{"formula": "IrPdSi2", "sg": "Pmn21", "xc": "MACE-MPA-0 (machine-learned potential)", "lowest optical phonon frequency at Γ (imaginary shown as negative) [cm^-1]": 72.53}
{"formula": "GeSb₂S₄", "case": "2D sheet, with the lattice vectors of GeSb₂Se₄", "xc": "rev-vdW-DF2", "remark": "doubtful", "work function φ [eV]": 5.42}
{"formula": "B2 RhAl", "sg": "No. 221", "xc": "GGA-PBE", "volume per atom [Å^3/atom]": 13.6}
{"formula": "CsInI₄", "sg": "No. 65", "xc": "GGA-PBEsol", "m_e* [m_0]": 0.35}